compound, space group, case, method, remark, result
Zr11VO24, P1, -, a test of r²SCAN+U's magnetic order (no splitting calculated), not an altermagnet, mean altermagnetic spin-splitting energy calculated with the HSE06 hybrid functional 0.000 eV
Fe6AlSi(112), P4/mmm, -, r2SCAN, -, surface energy 2.20 J/m^2
NbRu3SnSb3, R3, -, r²SCAN+rVV10, -, enthalpy of formation -0.01 eV atom⁻¹
Cu3InO6, R-3m, -, r2SCAN, the magnetic order is undecided, magnetic moment 0.14 Bohr magnetons per atom
GeV2S7, P1, -, r²SCAN+rVV10, -, computed minimum direct energy gap 0.19 eV
CaCo3O6(011), Cmcm, -, r2SCAN, -, surface energy 1.41 J/m^2
ScGaO3, C2/m, without spin polarization, r2SCAN, -, density ρ 4.59 g/cm3; cohesive energy 6.05 eV atom⁻¹
V5Si3, I4/mcm, -, r2SCAN, -, magnetic moment 0.00 Bohr magnetons per atom
NiV2O5, C2/c, -, r²SCAN+U, -, bulk modulus B 145 GPa
TaRh6Sb, Pmmn, -, r2SCAN, -, magnetic moment 0.00 Bohr magnetons per atom
Lu2Fe3CoSi4, C222, -, r2SCAN, -, magnetic moment 0.00 Bohr magnetons per atom
Ag2Hg2GeO5, C2, -, r²SCAN+rVV10, -, V/N 15.0 Å³ per atom
Zr2Sn4Ta2O13, P1, -, r2SCAN, -, density ρ 6.55 g/cm3; energy above the convex hull of competing phases 58 meV per atom; cohesive energy 6.27 eV atom⁻¹
LAMOX (La2Mo2O9), P1, -, r2SCAN, -, magnetic moment 0.00 Bohr magnetons per atom
CdInBiTe, P2/m, -, r²SCAN+rVV10, -, magnetic moment 0.00 Bohr magnetons per atom
Ru2WO7, P2_1, -, r²SCAN+rVV10, -, density ρ 7.55 g/cm3; energy above the convex hull of competing phases 30 meV per atom; cohesive energy 5.82 eV atom⁻¹; DOS(E_F) 0.25 per eV per atom